[hybrid DFT (HSE06)] monoclinic Sn3WS5Se3 (Cm, monoclinic), bismuth replacing sulfur (site 1 of 3), 1 of 10 replaced: density of states within about 0.4 eV of the Fermi level = 0.095 states/eV per atom
[hybrid DFT (HSE06)] orthorhombic SnZrHf (Pnma, orthorhombic), (010)-oriented surface, d_slab = 9.6 Å: work function = 4.17 eV
[DFT-PBEsol] tetragonal OsCuSr2O6 (I4/m, tetragonal) (remark: doubtful): volume = 12.1 Å³ per atom
[PET-MAD-S 1.6 (machine-learned potential)] trigonal Ga2Pd2ScLa (P-3m1, trigonal): shear modulus (Hill average) = 26.81 GPa, Young's modulus (Hill average) = 72.48 GPa, elastic constant C11 = 150.4 GPa, elastic constant C12 = 82.34 GPa, elastic constant C13 = 51.80 GPa, elastic constant C33 = 95.06 GPa
[PET-MAD-S 1.6 (machine-learned potential)] tetragonal GaPd6Zr (P4/mmm, tetragonal), silver replacing palladium (next to 2 Ga, 8 Pd and 2 Zr), 1 of 24 replaced: substitution energy = 0.83 eV
[DFT (LDA)] tetragonal Cu2ScYO2Se2 (P4mm, tetragonal), neutral copper-on-selenium antisite (site 2 of 2), periodic cell with 32 atoms (remark: doubtful: the moment doesn't fit the electron count, so bands are partly filled on this k-mesh): calculated widest gap near the Fermi level = 0.382 eV, calculated gap between filled and empty levels = 0.000 eV
[DFT-PBEsol] CoFe3Ta2, (10-10)-cut slab, ~12 Å thick, indexed on the ordered crystal's axes, outermost Fe replaced by Mn: density of states within about 0.2 eV of the Fermi level = 1.274 states/eV per atom, spin polarisation near the Fermi level = -2.96 %, largest spin moment on one atom = 2.940 μB
[DFT (r2SCAN)] Hf3WO8 (P2), neutral Hf vacancy (site 1 of 3), 24-atom cell, from the pure elements (remark: doubtful): formation energy = 3.45 eV
[HISS] orthorhombic BSe (Fmm2, orthorhombic), two-dimensional structure, thickness of 2 layers (remark: doubtful: the result may owe much to the strain of another method's geometry): calculated smallest direct gap = 4.388 eV, hole mass (harmonic mean over directions) = 7.418 m_e
[MACE-MPA-0+D3(BJ) (machine-learned potential)] tetragonal Mg2OS (I-42d, tetragonal): volume = 16.4 Å³ per atom
[DFT (r2SCAN)] ScLuS2Br2, neutral lutetium vacancy in a sheet, periodic cell with 36 atoms: height between the outermost atoms = 6.034 Å, mean outward shift of the defect site's first shell of neighbours = -0.070 Å, largest shift of a host atom = 0.229 Å
[rev-vdW-DF2] Pt2Se3 (C2/m), neutral Se vacancy (site 2 of 3), 30-atom cell, Se-rich: formation energy = 2.06 eV
[PET-OMat-S (machine-learned potential)] triclinic Tl2CaBr4 (P-1, triclinic), neutral hydrogen interstitial, 35-atom cell, μ_i = μ_i(pure element): formation energy = 1.49 eV
[MS0] rock-salt SrS (Fm-3m), neutral Sr vacancy, 32-atom cell: net spin moment of the cell = 2 μB, largest spin moment on one atom = 0.165 μB
[DFT-PBEsol] trigonal Pd2IrTe6 (P-31m, trigonal), (10-10)-oriented surface, d_slab = 18.5 Å: surface energy = 0.74 J/m²
[DFT-PBEsol] Al2Ni, (100)-cut slab, around 13 Å thick, {111} surface in the parent cubic setting, substitutional Ga on the outermost Al sites: mean distance to the nearest neighbour = 2.483 Å, height between the outermost atoms = 11.23 Å, distance from a replaced site to the nearest atom of the rest of the film = 2.660 Å
[DFT (r2SCAN)] tetragonal Co4RuZr5 (P4/mmm, tetragonal), (101)-oriented surface, d_slab = 9.3 Å: density of states within about 0.2 eV of the Fermi level = 0.613 states/eV per atom, spin polarisation near the Fermi level = 24.06 %, largest spin moment on one atom = 1.525 μB
[DFT (r2SCAN)] trigonal Zn2HgCd3S6 (P3m1, trigonal), tellurium replacing sulfur (site 5 of 6), 1 of 18 replaced: lattice constant a = 4.063 Å, lattice constant c = 20.07 Å, mean distance from the doped site to its 4 nearest neighbours = 2.677 Å, change in volume per atom = 1.990 %
[DFT (r2SCAN)] cubic PtV3N (Pm-3m, cubic), hydrogen replacing nitrogen, 1 of 7 replaced: density of states within about 0.4 eV of the Fermi level = 0.864 states/eV per atom
[DD-PBE0] rhombohedral AlGa2CrO6 (R3, rhombohedral), neutral gallium vacancy (site 2 of 2), periodic cell with 40 atoms: calculated widest gap near the Fermi level = 1.864 eV, calculated gap between filled and empty levels = 1.116 eV, net spin moment of the cell = 9 μB, largest spin moment on one atom = 2.460 μB
[DFT (LDA)] rhombohedral Hf2AsP (R-3m, rhombohedral), (10-10)-oriented surface, d_slab = 6.4 Å (remark: doubtful: it includes the strain energy of another functional's geometry): surface energy = 1.72 J/m²
[DD-RSH-CAM] tetragonal CdK2GeO4 (I-4, tetragonal), indium replacing germanium, 1 of 4 replaced: calculated widest gap near the Fermi level = 2.831 eV, calculated gap between filled and empty levels = 2.206 eV, net spin moment of the cell = 1 μB, largest spin moment on one atom = 0.278 μB
[DFT-PBEsol] hexagonal GaCr3C2 (P63/mmc, hexagonal), molybdenum replacing chromium (6-fold site), 1 of 24 replaced: substitution energy = 0.20 eV
[DFT (r2SCAN)] B-Ta2O5, iridium replacing tantalum, 1 of 8 replaced (remark: doubtful: the result may have an error that comes from the set-up or the analysis): largest spin moment on one atom = 0.796 μB